Calculated properties

r2SCAN+rVV10 predicts that the reaction O-[C3H9Si]* + Hf(NEtMe)4 → O-Hf(NEtMe)3* + [C3H9Si]NEtMe (Hf(NEtMe)4 = tetrakis(ethylmethylamido)hafnium) at a full inhibitor layer of (dimethylamino)trimethylsilane (bound by SiMe3(NMe2) + H* → SiC3H9* + C2H7N; 2.8 per nm²), less one molecule per cell, on amorphous SiO2 with 4.1 OH per nm² (1.45 nm² cell) (remark: one patch of a glass that a learned potential made; the slab has a lower form) has a q_Bader of the reacting O atom at the transition state of -1.64 e, a q_Bader of the reacting Si atom at the transition state of 2.97 e, a q_Bader of the reacting Hf atom at the transition state of 2.42 e and a q_Bader of the reacting N atom at the transition state of -1.32 e.